trigonal Na4La2Br9 (sodium lanthanum bromide) (space group P-3c1)
functional: r2SCAN+rVV10
site-projected magnetic moment of La: 0.23 μ_B

rhombohedral Ba3CdRuO6 (barium cadmium ruthenium oxide) (space group R-3c)
functional: r²SCAN
site-projected magnetic moment of Ru: 1.12 μ_B

orthorhombic Rb2VS3 (rubidium vanadium sulfide) (space group Cmcm)
functional: r2SCAN+rVV10
site-projected magnetic moment of V: 0.99 μ_B

monoclinic Ba-Pd-In compound Ba6PdIn (space group C2/m)
functional: r2SCAN+rVV10
site-projected magnetic moment of In: 0.23 μ_B

tetragonal LiUAsN (space group P4/nmm)
functional: r²SCAN
site-projected magnetic moment of U: 1.07 μ_B
site-projected magnetic moment of As: -0.14 μ_B
site-projected magnetic moment of N: -0.13 μ_B

cubic Gd-Ni-Al compound Gd3Ni6Al2 (space group Im-3m)
functional: r²SCAN
site-projected magnetic moment of Gd: 7.10 μ_B

monoclinic CsVP2O7 (space group P2_1/c)
functional: r2SCAN+U
site-projected magnetic moment of V: 1.55 μ_B

orthorhombic Ca3InH2 (calcium indium hydride) (space group Cmcm)
functional: r²SCAN
site-projected magnetic moment of In: 0.27 μ_B

monoclinic Cu2PuS3 (copper plutonium sulfide) (space group P2_1/m)
functional: r2SCAN+rVV10
site-projected magnetic moment of Pu: 4.20 μ_B

rhombohedral LiV3Cl8 (lithium vanadium chloride) (space group R-3m)
functional: r2SCAN+U+rVV10
site-projected magnetic moment of V: 2.27 μ_B

orthorhombic RbNiPuS3 (rubidium nickel plutonium sulfide) (space group Cmcm)
functional: r²SCAN
site-projected magnetic moment of Ni: -1.05 μ_B
site-projected magnetic moment of Pu: 4.25 μ_B

MnCu4Ga (space group Cmmm)
functional: r²SCAN
site-projected magnetic moment of Mn: 3.78 μ_B
site-projected magnetic moment of Ga: -0.03 μ_B